Calculated properties

[r2SCAN] B at the Σ13 (31-40)[0001] symmetric tilt grain boundary in hcp Ru, substituting for Ru 0.6 Å from the boundary plane, one solute atom per 0.83 nm² (remark: this method missed its lab check): energy change on moving the solute from an interstitial site in bulk Ru to the segregation site = -1.23 eV